Simulation summary

We ran RPA on gamma′-Fe4N (on the r2SCAN structure) and found that its atomisation energy per atom is 4.40 eV per atom.